Simulation summary

HSE gives ZnV3 (space group P4/mmm) a computed band gap of 0.00 eV.